Simulation summary

Within HSE06 ΔSCF on r2SCAN+rVV10 geometries, a C atom (in C16H41N4Nb; bonded to 2 H, N and C; C-N 1.50 Å, C-C 1.51 Å) of reacted Nb(NtBu)(NEt2)3 (turned into C16H41N4Nb (with H2 from the slab, on O)) on α-cristobalite SiO₂(101) with 4.9 Q³ silanols/nm² (coverage 0.61 per nm²) (remark: not checked against measurements; other products may be lower) is found to have a core-level C 1s binding-energy shift (relative to C bonded to 2 H, N and C in gaseous Nb(NtBu)(NEt2)3, a mean over 6 such atoms) of 0.07 eV.
Within HSE06 hybrid DFT, a Si atom (bonded to 4 O at 1.60 to 1.65 Å; 3.5 Å from the defect's centre; 4.3 Å into the amorphous SiO2 from the other interface) at interstitial H (charge +1; 6.7 Å into the amorphous SiO2 from the interface) in a stack of monoclinic HfO2(001) on amorphous SiO2 (remark: one small model of the interface) is found to have a ground-state Si partial charge from intrinsic atomic orbitals of 1.85 e.